{"formula": "the gas-phase dissociative ionization e⁻ + C2H5F → C2H5 + F⁺ + 2 e⁻", "case": "parent molecule: fluoroethane", "xc": "ωB97M-V//ωB97X-D3(BJ)", "0 K thermochemical limit for the reaction [eV]": 22.26}
{"formula": "amorphous InGaZnO4", "case": "O atom (bonded to 2 In and 2 Zn; 3.98 Å from the defect) at an O vacancy (charge +2; the missing O was bonded to 2 In and 2 Zn; nearest metals Zn at 2.2 Å, In at 2.4 Å, In at 2.4 Å, Ga at 3.0 Å and Zn at 3.5 Å)", "xc": "r²SCAN", "remark": "such values missed their lab check; a learned potential made the glass; includes a lasting rearrangement of the glass", "¹⁷O quadrupole coupling C_Q (eQV_zz/h) [MHz]": -2.35, "ηQ": 0.25}
{"formula": "elementary step MoOI3* + * → MoI3* + O* on Mo(110)", "xc": "harmonic transition-state theory on RPBE//rev-vdW-DF2", "remark": "a bond is so stretched that an adsorbate may be little more than its pieces; further bonds break past the saddle", "log10 of the reverse reaction rate per site in s⁻¹ at unit coverages and 300 °C": 7.9}
{"formula": "reaction CH3CH2C* → CH3CHC* + H* on Si-terminated ZrSi2(021) (axes c < a < b)", "xc": "rev-vdW-DF2", "C-H bond length in the transition state (breaking bond) [angstrom]": 1.42, "ν‡ (magnitude of the imaginary frequency, fixed slab) [cm-1]": 859, "total net Bader charge of the adsorbed species in the TS geometry [e]": -1.48, "E_ZPE(TS) − E_ZPE(IS) [eV]": -0.15}
{"formula": "gas-phase reaction SiI3CH2CHCH2 → CH2CHCH2 + SiI3", "xc": "rev-vdW-DF2//PBE0-D3(BJ)", "remark": "not checked against measurements", "reaction enthalpy at 298 K [kJ/mol]": 251.7}
{"formula": "an isolated pair of neutral Ne and Cu atoms", "case": "lowest electronic state found, classical scattering by the repulsive part of the potential, by centre-of-mass energy", "xc": "scalar-relativistic ωB97M-V", "remark": "not checked against measurements", "σMT(E = 100 eV) [Å²]": 2.58, "σMT(E = 300 eV) [Å²]": 1.48, "σMT(E = 1000 eV) [Å²]": 0.697, "σMT(E = 3000 eV) [Å²]": 0.323}
{"formula": "Rh", "sg": "Fm-3m", "case": "free-standing 0.67 nm thick (110) film, 5 atomic layers, with 9.8 N atoms/nm² adsorbed in an ordered layer on the top face", "xc": "r²SCAN", "remark": "magnetic here, unlike the bulk, perhaps spuriously; functionals differ widely on its moments", "maximum magnetic moment per atomic site [Bohr magnetons]": 0.65, "lowest site magnetic moment (largest moment taken as positive) [Bohr magnetons]": -0.02, "sum of local magnetic moments per 6-atom cell [Bohr magnetons]": 1.30}
{"formula": "HF adsorbed on amorphous HfO2 with 6.7 F per nm²", "case": "coverage 0.84 per nm², intact", "xc": "r2SCAN+rVV10", "remark": "one small patch, and a learned potential made the glass; the surface is metastable, as it has a lower form; at best metastable, as a reacted form is lower in r2SCAN+rVV10; a bond of the surface opens", "shortest adsorbate–surface F–Hf distance [angstrom]": 2.19, "minimum H···F distance of the F–H···F hydrogen bonds donated by the adsorbate [angstrom]": 1.29, "largest Δr(F–H) upon adsorption [angstrom]": 0.107}
{"formula": "Si0.5Ge0.5(100)-2×1 capped with one H per dimer atom", "case": "etch step (*Ge)(*GeH)(*Si)SiH + H(g) → (*Ge)(*Si)SiH2 + *GeH• (H• breaking the Si-Ge dimer bond, from the Si side), initial first coordination shell of one Si: H, Si, Ge and Ge at 1.49, 2.36, 2.40 and 2.45 Å respectively, in-plane cell area 1.22 nm²", "xc": "r2SCAN+rVV10", "remark": "this method missed its lab check on barriers; no saddle was found; one random arrangement of the alloy; semilocal DFT tends to lower or remove radicals' barriers", "ETS − EIS [eV]": 0.00}
{"formula": "amorphous Ga-Zn oxide (Ga:Zn = 2:1)", "case": "Ga atom (bonded to 4 O; 3.25 Å from the defect) at interstitial H (charge -1; as H on metal; nearest metals Ga at 1.7 Å, Ga at 1.8 Å, Ga at 3.2 Å, Ga at 3.3 Å and Ga at 3.6 Å)", "xc": "r²SCAN", "remark": "not checked against measurements; a learned potential made the glass; usually not the lowest form at this charge; includes a lasting rearrangement of the glass; without the cell's charged background, about 0.2 eV higher per unit of positive charge; with the core hole its sign may differ", "initial-state chemical shift of the Ga 1s binding energy from its mean in the defect-free film [eV]": 0.18, "ΔEB(Ga 1s, initial state) with respect to the same site in the defect-free cell [eV]": 0.11}
{"formula": "cyclo[C(CHCH2)CHCHCHCH]* → cyclo[C(CCH2)CHCHCHCH]* + H* on Ni-terminated δ-Ni2Si(100) (axes b < a < c)", "xc": "rev-vdW-DF2", "remark": "this method missed its lab check", "activation energy from the adsorbed reactant [eV]": 1.10}
{"formula": "O adsorbed on clean Ru(10-10), coverage 4.4 nm⁻²", "case": "reaction 1/2 O2(g) → O(surface), 0.92 nm² surface cell", "xc": "r2SCAN+rVV10", "remark": "this method missed its lab check; r2SCAN+rVV10's magnetism here may be an artefact", "mean differential reaction energy over the range from zero to this coverage [eV]": -2.98, "mean differential reaction energy over the coverage step from 2.2 per nm² to this coverage [eV]": -3.03}
{"formula": "pseudomorphic V/Al(110)", "xc": "PBEsol", "remark": "the same calculation in r2SCAN+rVV10 missed its lab check on wetting", "wetting energy per atom for monolayer 1 (relative to unstrained bulk metal, negative if wetting is favorable) [eV]": 1.08, "energy per unit area to cover the bare substrate with one monolayer taken from the bulk metal [J/m^2]": 1.52, "energy per film atom to move the first monolayer from on top of the substrate to just below its top layer [eV]": -1.23}
{"formula": "wurtzite-type Al0.67Sc0.33N with charge-balanced vacancy concentrations of 2.08% on the cation sublattice and 2.08% on the N sublattice", "case": "unstressed, one Al31Sc16N47 SQS, uniform polarity inversion across the flat-layer hexagonal state", "xc": "PBEsol", "remark": "not checked against measurements", "ferroelectric switching barrier [meV per formula unit]": 31.0, "energy of the switched state relative to the initial state, with the dopant sites unchanged [meV per formula unit]": -4.1}
{"formula": "pre-reactive complex in the gas-phase reaction of AlF3 with (CH3)2NNH2 forming Al(CH3N(CH3)NH)F2 and HF", "case": "singlet spin state", "xc": "ωB97X-D3(BJ)", "r(H–F) for the bond made in the reaction [angstrom]": 2.55, "Mayer bond order of the new H–F bond made by the reaction": 0.00}
{"formula": "aqueous cleavage of the Si-H bond of SiH-H on an edge of a ten-atom cage cut from silicon and capped with H, as on a (100) face (a cluster model of silicon) by HF2⁻", "case": "3 additional explicit H₂O, etchant at 1 mol L⁻¹, associative reaction path", "xc": "ωB97M-V/SMD//B3LYP-D4", "remark": "this method missed its lab check; a structure keeps a stray imaginary mode; the vibrations don't confirm a saddle", "Gibbs free energy of the first transition state (Si-F bond formation) relative to the separated reactants at 25 °C [kJ/mol]": 96.2}
{"formula": "RuSi (ruthenium silicide)", "sg": "Pm-3m", "case": "freestanding nanowire (growth direction [111], diameter 0.43 nm), wire stoichiometry Ru3Si3, 6 atoms in the 1D unit cell", "xc": "RPBE on rescaled r2SCAN geometries", "DOS at EF [states/(eV atom)]": 0.792}
{"formula": "an adlayer of tmeda on Co/Si-terminated CoSi(100)", "case": "1.56 nm² cell, tmeda: tetramethylethylenediamine", "xc": "RPBE//rev-vdW-DF2", "remark": "not checked against measurements", "mean adsorption energy per adsorbate at 0.6 per nm² (negative values mean binding) [eV]": -0.20, "mean adsorption energy per adsorbate at 1.3 per nm² (negative values mean binding) [eV]": 0.29, "mean adsorption energy per adsorbate at 2.6 per nm² (negative values mean binding) [eV]": 0.24}
{"formula": "clean rutile TiO2(110)", "case": "surface Ti atom (bonded to 5 O, and to O of the adsorbate; 1.2 Å below the adsorbate-free surface's top heavy atom) beside the adsorbed product of the step MoO2Cl2 → MoO2Cl* + Cl*, θ = 0.87 nm⁻²", "xc": "r2SCAN+rVV10", "remark": "the product may have lower forms", "d_min(Ti–O) [angstrom]": 1.92, "longest Ti-O bond distance [angstrom]": 2.04, "titanium–oxygen bond distance to the adsorbate [angstrom]": 1.95}
{"formula": "non-crystalline Ga-Zn oxide of metal composition Ga:Zn = 5:1", "case": "Ga atom (bonded to 4 O; 3.49 Å from the defect) at interstitial H (charge -1; as a hydroxyl; nearest metals Ga at 2.4 Å, Ga at 2.6 Å, Ga at 2.6 Å, Ga at 2.8 Å and Zn at 2.8 Å)", "xc": "r²SCAN", "remark": "such values missed their lab check; a learned potential made the glass; it may ionize in a larger cell; metals trap two of the electrons, and in HSE06 such forms are almost never as stable as charge +1; includes a lasting rearrangement of the glass", "C_Q (e²qQ/h) of ⁷¹Ga [MHz]": -9.7, "ηQ": 0.65}
{"formula": "polar orthorhombic (Pca21) HfO2 with Sn on 12.5% of the cation sites", "case": "stress-free, one quasi-random Hf28Sn4O64 cell, single domain, axis 1 the long one and 3 along the polarization as counted from fluorite", "xc": "HSE06", "remark": "not checked against measurements", "elastic stiffness coefficient c11 (Voigt notation) [GPa]": 226, "elastic stiffness coefficient c22 (Voigt notation) [GPa]": 394, "elastic stiffness coefficient c33 (Voigt notation) [GPa]": 377, "elastic stiffness coefficient c23 (Voigt notation) [GPa]": 112, "elastic stiffness coefficient c13 (Voigt notation) [GPa]": 33, "elastic stiffness coefficient c12 (Voigt notation) [GPa]": 87}
{"formula": "amorphous Si3N4 with 4.3 NH2 and 4.3 NH per nm²", "case": "reaction N-H* + MoO2(acac)2 → N-MoO2(acac)* + Hacac (MoO2(acac)2 = bis(acetylacetonato)dioxomolybdenum) at a full inhibitor layer of acetic acid (bound by AcOH + NH2* → C2H3O2* + NH3; 4.3 per nm²), less one molecule per cell,, 1.16 nm² cell", "xc": "optB88-vdW//r2SCAN+rVV10", "remark": "not checked against measurements; crowded by its periodic images; its edge-sharing tetrahedra may be unusually reactive; one patch of a glass that a learned potential made; the slab has a lower form", "barrier height measured from the adsorbed state [eV]": 1.56}
{"formula": "gas-phase conversion of Ga(C2H5)3 to Ga(C2H5)2Cl via protonolysis by HCl with release of C2H6", "xc": "ωB97M-V//ωB97X-D3(BJ)", "enthalpy of reaction at 298 K [kJ/mol]": -159.5, "free enthalpy of reaction ΔrG at 100 °C and 1 bar [kJ/mol]": -161.7, "free enthalpy of reaction ΔrG at 200 °C and 1 bar [kJ/mol]": -162.6, "free enthalpy of reaction ΔrG at 300 °C and 1 bar [kJ/mol]": -163.3, "free enthalpy of reaction ΔrG at 400 °C and 1 bar [kJ/mol]": -164.0}
{"formula": "surface reaction SiClF2_ads → SiClF_ads + F_ads on C54-type TiSi2(131) terminated by both Si and Ti atoms (axis convention a < b < c)", "xc": "rev-vdW-DF2", "remark": "this method missed its lab check", "activation energy from the adsorbed reactant [eV]": 0.46}
{"formula": "shorted capacitor of wurtzite Al0.67Sc0.33N (0001) on Ti-ended TiN(111) and under Ru(0001)", "case": "8 cation planes thick, ordered alloy with zigzag chains of the rarer cation, rock-salt TiN and hcp Ru strained to fit the film, abrupt single-domain model", "xc": "TASK on r2SCAN+rVV10 geometries", "remark": "not checked against measurements; the bottom electrode is strained by up to 5.6%; such voltages were far off in lab checks, mostly with the wrong sign", "built-in bias Vbi (TE minus BE electron barrier, D = 0) [V]": 0.49}
{"formula": "gaseous Ni(cyclo[C(CHCH3)CHCHCHCH])(EtCp)", "xc": "ωB97M-V//ωB97X-D3(BJ)", "GS spin multiplicity": 2}
{"formula": "Ti", "sg": "P63/mmc", "case": "deformation-type intrinsic stacking fault (I2) on (0001), 3% out-of-plane tensile strain, with work against the resulting constant stress counted in the energy", "xc": "r²SCAN", "remark": "not checked against measurements", "planar fault energy [mJ/m²]": 295}
{"formula": "Re", "sg": "P63/mmc", "case": "substitutional Ru (Ru(Re))", "xc": "r²SCAN", "QTAIM atomic charge q(Ru) [e]": -0.28, "magnetic moment on the Ru atom [Bohr magnetons]": 0.0, "relaxation volume [Å^3]": -1.3, "d_min(Ru-Re) [angstrom]": 2.72}
{"formula": "MgCp2 adsorbed on Si(100)-(2×1), with one OH and one H on each dimer, and every OH on the same side of the row", "case": "not dissociated, surface concentration 0.85E14 cm-2", "xc": "rev-vdW-DF2//r2SCAN+rVV10", "remark": "not checked against measurements", "electronic adsorption energy ΔE_ads, exothermic negative [eV]": -0.62}
{"formula": "bare W(110) slab", "case": "reaction Mo(NtBu)2(NMe2)2 → Mo(NtBu)(NMe2)2* + NtBu* (Mo(NtBu)2(NMe2)2 = bis(tert-butylimido)bis(dimethylamido)molybdenum) at a full inhibitor layer of butanethiol (bound by BuSH → C4H9* + S* + ½ H2; 2.7 per nm²), 1.48 nm² supercell", "xc": "optB88-vdW//r2SCAN+rVV10", "remark": "not checked against measurements; the inhibitors move aside, over an unknown barrier", "ΔE, separated reactants → adsorbed products [eV]": 0.68}
{"formula": "SiI3OCH3(ads) on NbSi2(10-12) with Si termination", "xc": "optB88-vdW//rev-vdW-DF2", "remark": "the same calculation in rev-vdW-DF2 missed its lab check", "adsorbate binding energy (negative = attractive) [eV]": -0.89, "ΔEf (references: CH4(g), H2O(g), SiH4(g), HI(g), H2(g)) [eV]": -2.78}
{"formula": "the reaction CH2C(CH2)NCHC* → CH2C(CH2)N* + CHC* on Si-terminated NiSi2(111)", "xc": "harmonic transition-state theory on r2SCAN+rVV10//rev-vdW-DF2", "remark": "the same calculation in rev-vdW-DF2 missed its lab check on barriers", "log10 k_fwd (s⁻¹) at 200 °C": -0.7, "log10 k_fwd (s⁻¹) at 300 °C": 1.9, "log10 k_fwd (s⁻¹) at 400 °C": 3.8, "log10 of the reverse reaction rate per site in s⁻¹ at unit coverages and 300 °C": 4.6}